Simulation summary

compound, system, functional, dNN(Mn–O) at q = -3 [Å]
MgAl₂O₄ spinel, manganese interstitial (Mnᵢ), DD-RSH-CAM, 2.06